When YZrGe [P4/nmm, tetragonal] is calculated with DFT-PBEsol (remark: without LO-TO splitting), the highest optical phonon frequency at Γ is 234 cm-1. We ran rVV10 on IrCo3Te8 [C2/m, monoclinic] (remark: without LO-TO splitting) and found that its highest optical phonon frequency at Γ is 213 cm-1. We ran MACE-MPA-0 (machine-learned potential) on Tl2PdHgCl6 [C2/m, monoclinic] (remark: without LO-TO splitting) and found that its highest optical phonon frequency at Γ is 364 cm-1. We ran PET-OMat-S (machine-learned potential) on Na3CrO4 [I-42m, tetragonal] (remark: without LO-TO splitting) and found that its highest optical phonon frequency at Γ is 779 cm-1. When FeIr2Rh [I4/mmm] is calculated with PET-OMat-S (machine-learned potential) (remark: without LO-TO splitting), the highest optical phonon frequency at Γ is 241 cm-1. We ran EAM (force field) on TaMo8 [I4/mmm, tetragonal] (remark: without LO-TO splitting) and found that its highest optical phonon frequency at Γ is 252 cm-1. We ran EAM (force field) on FePd3Cu [Cmcm, orthorhombic] (remark: without LO-TO splitting) and found that its highest optical phonon frequency at Γ is 232 cm-1. We ran DFT-PBEsol on Nb2CuC [P63/mmc] (remark: without LO-TO splitting) and found that its highest optical phonon frequency at Γ is 657 cm-1. When Ag2GaBO4 [I-4, tetragonal] is calculated with MACE-MPA-0 (machine-learned potential) (remark: without LO-TO splitting), the highest optical phonon frequency at Γ is 819 cm-1. We ran DFT-PBEsol on TaRh2Zn [I4/mmm, tetragonal] (remark: without LO-TO splitting) and found that its highest optical phonon frequency at Γ is 218 cm-1. We ran PET-OMat-S (machine-learned potential) on Sc3ZrPd2 [P4/mmm, tetragonal] (remark: without LO-TO splitting) and found that its highest optical phonon frequency at Γ is 237 cm-1. When ZrTi3V2C6 [C2/m, monoclinic] is calculated with MACE-MPA-0 (machine-learned potential) (remark: without LO-TO splitting), the highest optical phonon frequency at Γ is 712 cm-1.